Computed values

## Sc4NiIn3 in P4/mmm, no spin
DFT-LDA results
density of states within about 0.4 eV of the Fermi level: 0.798 states/eV per atom

## V₃Pd₇ in #12, moments aligned ferromagnetically
TASK results
density of states within about 0.4 eV of the Fermi level: 0.951 states/eV per atom
spin polarisation near the Fermi level: 66.40 %
largest spin moment on one atom: 2.409 μB

## HfTa₂Pt₂S₁₀ in #12, biaxially strained by +1.5% in the (001) plane
BEEF-vdW results
density of states within about 0.4 eV of the Fermi level: 0.314 states/eV per atom

## Pd₂CuPb in #59
r2SCAN-L results
density of states within about 0.4 eV of the Fermi level: 0.400 states/eV per atom

## Ta2Ni3PdAu2 in Ibam, Ibam order with 25% unlike pairs
r2SCAN meta-GGA results
density of states within about 0.4 eV of the Fermi level: 0.661 states/eV per atom
energy relative to the C222 order: -33.11 meV/atom

## Ag₂Sn₂SiGeSe₈ in #5, biaxially strained by -3% in the (010) plane
vdW-DF2 results
density of states within about 0.4 eV of the Fermi level: 0.367 states/eV per atom

## Y6Cu6InGe2 in C2/m, at 10 GPa
DFT (PBEsol) results
density of states within about 0.4 eV of the Fermi level: 0.622 states/eV per atom

## Zr₂FeSi₃ in #194
DFT-LDA results
density of states within about 0.4 eV of the Fermi level: 0.663 states/eV per atom